Simulation summary

| crystal | symmetry | system | theory | remark | formation enthalpy [eV/atom] |
|---|---|---|---|---|---|
| trigonal Pb<sub>2</sub>CdCl<sub>6</sub> | No. 156 | - | DFT (LDA) | - | -1.22 |
| cubic WIr | No. 221 | - | DFT-PBEsol | - | 0.42 |
| rhombohedral ordered Al<sub>1.5</sub>Ga<sub>0.5</sub>O<sub>3</sub> | No. 148 | ordered R-3 structure with 29% unlike-atom pairs | MACE-MPA-0 (machine-learned potential) | - | -2.87 |
| tetragonal LaBiAl<sub>2</sub>O<sub>6</sub> | No. 125 | - | PBE+D3 | doubtful: it includes the strain energy of another functional's geometry | -2.73 |
| rhombohedral Sn<sub>2</sub>Pb<sub>2</sub>CGe<sub>3</sub> | No. 160 | - | DFT (LDA) | - | 0.53 |
| orthorhombic ordered Ba<sub>0.5</sub>Sr<sub>0.5</sub>RuO<sub>3</sub> | No. 51 | ordered Pmma structure with 67% unlike-atom pairs | MACE-MPA-0 (machine-learned potential) | - | -1.88 |
| orthorhombic AlBN<sub>2</sub> | No. 35 | - | optB88-vdW | - | -1.00 |
| tetragonal Fe<sub>9</sub>Ga<sub>2</sub>Al | No. 139 | - | PET-OMat-S (machine-learned potential) | - | -0.12 |